First-principles data

Formula, Symmetry, System, Method, Result
1T-TaSe2, -, -, rev-vdW-DF2, wavenumber of the lowest-lying optical phonon at the Brillouin zone centre (negative if imaginary) 150.1 cm-1
RbLiSnCl6, "P312, trigonal", -, PET-OMat-S (machine-learned potential), wavenumber of the lowest-lying optical phonon at the Brillouin zone centre (negative if imaginary) 45.22 cm-1
Cd2Zn3S4Se, Imm2, -, Stillinger-Weber (force field), wavenumber of the lowest-lying optical phonon at the Brillouin zone centre (negative if imaginary) 52.06 cm-1
ordered LiSe0.75S0.25, "P3m1, trigonal", [0001]–[11-20] shear strain: +1.8%, MACE-MPA-0 (machine-learned potential), wavenumber of the lowest-lying optical phonon at the Brillouin zone centre (negative if imaginary) 28.34 cm-1
ordered Cd0.2Zn0.8Se0.8Te0.2, "R3m, rhombohedral", "ε_biax = +1.6% in the (11-20) plane, all other strains zero", Stillinger-Weber (force field), wavenumber of the lowest-lying optical phonon at the Brillouin zone centre (negative if imaginary) 38.52 cm-1
RuCu8, "I4/mmm, tetragonal", -, PET-OMat-S (machine-learned potential), wavenumber of the lowest-lying optical phonon at the Brillouin zone centre (negative if imaginary) 132.3 cm-1
Lu2CN2O2, "P63/mmc, hexagonal", -, r2SCAN meta-GGA, wavenumber of the lowest-lying optical phonon at the Brillouin zone centre (negative if imaginary) 15.16 cm-1; average high-frequency dielectric constant 3.915; mean long-wavelength refractive index 1.979; birefringence (ne − no) 0.301
Sc2CuAl3, "Cm, monoclinic", -, MACE-MPA-0 (machine-learned potential), wavenumber of the lowest-lying optical phonon at the Brillouin zone centre (negative if imaginary) 42.98 cm-1